Simulation summary

When the reaction CH3OH* → CH3O* + H* on Rh(111) precovered with 1.9 (Cp) per nm² (1.57 nm² cell) is calculated with rev-vdW-DF2 (remark: not checked against measurements), the reaction energy for separately adsorbed reactants and products is -0.12 eV.